non-crystalline SiO2 with 4.1 surface OH groups per square nanometer, Mo(CO)6 adsorbed on a full inhibitor layer of (dimethylamino)dimethyl(octyl)silane (bound by SiMe2(nOct)(NMe2) + H* → SiC10H23* + C2H7N; 2.8 per nm²), less one molecule per cell,, in-plane cell area 1.45 nm² by transition-state theory on rev-vdW-DF2//r²SCAN+rVV10 (remark: not checked against measurements; a better pose may have been missed; one patch of a glass that a learned potential made; the reference layer relaxed to a lower form; the slab has a lower form; with estimated vibrations) → Arrhenius activation energy of molecular desorption (250 °C) 0.35 eV, log10 of the rate constant of molecular desorption in s⁻¹ (150 °C) 12.2, log10 of the rate constant of molecular desorption in s⁻¹ (250 °C) 13.0